TaNbGe4 [C2/m], neutral Ta-on-Nb antisite, 48-atom cell, from the pure elements by r2SCAN+SOC (remark: doubtful: it includes the strain energy of another functional's geometry) -> ΔE$_f$ 0.31 eV
A15 Mo3Si [Pm-3n], Pd substituting for Si, 12.5% Pd by HSE -> density of electronic states g(E) within roughly 0.4 eV on either side of the Fermi level 0.382 states/eV per atom
S1 Se1 Te2 Zr2 [Pm, monoclinic] by r2SCAN+rVV10+SOC (remark: doubtful: it includes the strain energy of another functional's geometry) -> formation enthalpy -1.39 eV per atom
Hf$_3$NbCN$_2$ [I4mm, tetragonal], W replacing Hf (W$_{Hf}$) (4-fold site), 1 in 15 by r²SCAN -> lattice parameter a 4.497 Å, lattice constant c 9.056 Å, average distance from the impurity site to the 4 nearest atoms 2.227 Å, ΔV/V (per-atom volumes) -1.113 %
InBi [Pmmn], (010) surface, 8.5 Å film by LDA -> density of electronic states g(E) within roughly 0.2 eV on either side of the Fermi level 0.679 states/eV per atom
Sc$_4$Ru$_3$In [P4/mmm, tetragonal], Ti replacing Sc (Ti$_{Sc}$), 1 in 16 by HSE -> density of electronic states g(E) within roughly 0.4 eV on either side of the Fermi level 0.399 states/eV per atom
MoCo8 [I4/mmm] by GGA-PBEsol -> polycrystalline transverse sound velocity 3.542 km s⁻¹, θ$_D$ from the mean sound velocity 533.2 K
Pb2SnSSe2 [P-3m1], (11-20) surface, 4.2 Å film by LDA -> calculated lowest direct bandgap 1.355 eV
(001) scheelite-type LiBiF$_4$ surface, 8.4 Å film by GGA-PBEsol -> surface energy per unit area 0.55 J/m^2
Au$_8$Ga$_2$Sb [P$\bar{1}$, triclinic], neutral antisite Ga on the Au sublattice (Ga$_{Au}$) (8-fold site), 33-atom cell, from the pure elements by PET-MAD-S 1.6 (machine-learned potential) -> ΔE$_f$ 0.06 eV
MgCdTe$_2$ [Cm, monoclinic], Sb replacing Cd (Sb$_{Cd}$) (site 1 of 2), 1 in 12 by r²SCAN -> total magnetic moment per cell 1 μB, largest atomic spin magnetic moment 0.429 μB
Li, (0001) thin film, about 15 Å thick, with Mg for the outermost Li by r²SCAN -> WF 3.98 eV
Bi$_3$InO$_6$ [R$\bar{3}$, rhombohedral], As replacing O (As$_{O}$) (4-fold site), 1 in 24 by DD-PBE0 (remark: doubtful) -> calculated max. energy gap near E$_F$ 1.441 eV
(010) VCoNi$_2$Si$_5$ surface [Imm2, orthorhombic], 3.8 Å film by HSE -> calculated lowest direct bandgap 0.362 eV
InGa$_4$Al$_3$N$_8$ [Cm, monoclinic], Mg replacing Al (Mg$_{Al}$) (site 3 of 3), 1 in 9 by HSE (remark: doubtful: it includes the strain energy of another functional's geometry) -> ΔE$_{sub}$ 3.76 eV
Ir4Cu3O12 [Im-3] by MS-PBEl -> density of electronic states g(E) within roughly 0.4 eV on either side of the Fermi level 0.727 states/eV per atom
Sc2Pt4AlSi3 [P-4m2], Ge substituting for Si (8-fold site), 1 in 12 by GGA-PBEsol -> density of electronic states g(E) within roughly 0.4 eV on either side of the Fermi level 0.516 states/eV per atom
thortveitite-type In$_2$Ge$_2$O$_7$, Si replacing Ge (Si$_{Ge}$), 25% Si by HSE -> calculated max. energy gap near E$_F$ 4.065 eV, calculated gap between the highest occupied and lowest unoccupied levels 4.065 eV [lab value: undoped In2Ge2O7 (C2/m): band gap = 4.43 eV]
SrPd$_2$P$_4$, (100) thin film, about 10 Å thick (on the ordered crystal's own axes) by BEEF-vdW -> density of electronic states g(E) within roughly 0.2 eV on either side of the Fermi level 0.171 states/eV per atom
BaRhCu2 [R-3m], (11-20) surface, 6.4 Å film by r²SCAN -> calculated band-gap energy 0.00 eV
(10$\bar{1}$1) AuAg$_4$ surface [R$\bar{3}$m, rhombohedral], 4.9 Å film by r²SCAN -> density of electronic states g(E) within roughly 0.2 eV on either side of the Fermi level 0.262 states/eV per atom
Y3Al [Pm-3m], (111) surface, 5.4 Å film by GGA-PBEsol -> surface energy per unit area 1.12 J/m^2
Sc$_2$ZnAl$_2$ [P4/mbm, tetragonal] by HSE12s -> calculated band-gap energy 0.00 eV
Mg3Hf2TaN6 [C2/m], neutral Hf vacancy, 36-atom cell by HSE -> density of electronic states g(E) within roughly 0.4 eV on either side of the Fermi level 0.231 states/eV per atom